Simulation summary

Ca₄FeMnNiC₅ [Cm, No. 8] | PBEsol | ρ_calc: 3.496 g cm⁻³ | average distance from each atom to its closest neighbor: 1.893 Å | cell length a: 11.12 Å | unit-cell edge length b: 3.633 Å | c: 9.926 Å | interaxial angle β in the conventional cell: 112.5 °
Ba₂SO₅ [C2, No. 5] | HSE06 | ρ_calc: 4.378 g cm⁻³ | average distance from each atom to its closest neighbor: 1.811 Å | cell length a: 6.673 Å | unit-cell edge length b: 6.810 Å | c: 6.457 Å | interaxial angle β in the conventional cell: 91.25 °